We ran GGA-PBE on NaFeAs (sodium iron arsenide) (space group P4/nmm) (remark: doubtful) and found that its atomic volume is 17.7 A^3/atom.

When wurtzite GaN (space group P63mc) (+4.5% shear strain between [1-100] and [0001]) is calculated with GGA-PBE, the E_strain is 6.726 meV/atom and the stress in shear is 4.014 GPa.

When TaNbWC₃ (space group P3m1) is calculated with r²SCAN (remark: doubtful: the k-mesh, or the interpolation on it, may be too coarse), the density of states within about 0.2 eV of the Fermi energy is 0.393 states/eV per atom.

We ran PET-OMAD-S (machine-learned potential) on Ga2AlN3 (space group Cm) (-1.5% biaxial strain in the (100) plane) and found that its atomic volume is 10.9 A^3/atom.

When SnGeSi (space group Pmm2) (ε_[001] = -0.75%, uniaxial) is calculated with r²SCAN, the density of states within about 0.4 eV of the Fermi energy is 0.070 states/eV per atom, the E_strain is 0.415 meV/atom and the stress along the uniaxial loading direction (positive for tension) is -0.633 GPa.

We ran SevenNet-l3i5 (machine-learned potential) on Mn2ZrTiO6 (space group R3) (remark: without LO-TO splitting) and found that its highest phonon wavenumber at q = 0 (without LO–TO splitting) is 631 1/cm.

We ran GGA-PBE on Ti2ZrSnO8 (space group I-4) (+1.2% uniaxial strain along [001]) and found that its calculated band gap is 2.34 eV.

When WMoB4 (space group P-3m1) (P-3m1 order with 14% unlike pairs) is calculated with GGA-PBEsol, the density of states within about 0.4 eV of the Fermi energy is 0.285 states/eV per atom.

We ran MACE-MPA-0 (machine-learned potential) on TaTiWMo (space group Pmmn) (-3% uniaxial strain along [100]) and found that its atomic volume is 16.3 A^3/atom.

We ran GGA-PBEsol on YRu₃Si₂ (space group P6/mmm) (-3% equibiaxial strain in (0001)) and found that its a-axis length is 5.326 Å, its unit-cell parameter c is 3.733 Å, its density is 8.115 g/cm^3, its average nearest-neighbor distance is 2.528 Å, its shortest Si–X distance (X in the first shell) is 2.418 Å and its largest Si–ligand distance in the first coordination shell is 2.418 Å.

We ran LAK on InGaSb₂ (space group Pmn2₁) and found that its directional harmonic mean hole mass ⟨1/m_h*⟩⁻¹ is 0.055 mₑ. When Ga0.5In0.5Sb (alloy, F-43m) is measured, the hole mass is 0.23 m_e (polycrystal, 2.8e+18 carriers per cm³, 300 K, p-type, infrared reflectivity).

When an isolated sheet of Al₆Te₃SeS₂ is calculated with GGA-PBE, the average nearest-neighbor distance is 2.481 Å, the geometric thickness (center to center of the outermost atoms) is 5.418 Å, the a-axis length is 3.892 Å, the unit-cell parameter b is 20.07 Å and the avg. NN distance at the Al site (4 neighbors) is 2.551 Å.

When Zn₅S₃Se₂ (space group Cm) is calculated with r2SCAN+rVV10 (remark: doubtful: it includes the strain energy of another functional's geometry), the enthalpy of formation is -0.94 eV atom⁻¹.

We ran r²SCAN on Ga₃PAsSb (space group Imm2) and found that its directional harmonic mean hole mass ⟨1/m_h*⟩⁻¹ is 0.122 mₑ.

We ran r²SCAN on FeAs2 (space group Pnnm) (remark: doubtful) and found that its directional harmonic mean hole mass ⟨1/m_h*⟩⁻¹ is 1.699 mₑ.

We ran GGA-PBEsol on Li₁₈Pb₅Si₃ (space group P3m1) (remark: doubtful: it includes the strain energy of another functional's geometry) and found that its enthalpy of formation is -0.26 eV atom⁻¹.

When Tl₃SbS₃ (space group R3m) (+6.75% shear deformation between [0001] and [1-100]) is calculated with SevenNet-0 (machine-learned potential), the E_strain is 1.004 meV/atom and the stress in shear is 0.160 GPa.

When ScInSiGeO7 (space group P1) (+2.4% biaxial strain in the (001) plane, other dimensions held) is calculated with r2SCANh, the calculated band gap is 4.57 eV.

When a sheet of ScTeCl (+3% biaxial strain in its plane) is calculated with HSEsol (remark: doubtful), the ionization potential is 5.26 eV.

We ran GGA-PBE on an isolated sheet of TaWSe₄ (uniaxial strain of +2% in the sheet plane, transverse to the shortest primitive vector, no Poisson relaxation) and found that its electron work function is 5.33 eV.

We ran GGA-PBEsol on InGaNAs (space group P3m1) (ε_[0001] = +1.2%, uniaxial) and found that its mean transverse strain ε_trans is -0.266 %.

We ran GGA-PBEsol on GeSi4 (space group R3m) (+0.75% biaxial strain in the (0001) plane) and found that its strain perpendicular to the (0001) plane is -0.314 %.

When WMo₂S₆ (space group Cm) (+3% equibiaxial strain in (001)) is calculated with PBE+D3(BJ) (remark: doubtful), the electron effective mass is 0.54 mₑ.

We ran GGA-PBE on MgTiO3 (space group Pm-3m) and found that its electron effective mass is 0.31 mₑ.